First-principles data

Compound, Symmetry, Method, Maximum sphere-projected spin moment [Bohr magnetons]
NiPd3Zn2, Cmmm, r2SCAN meta-GGA, 0.76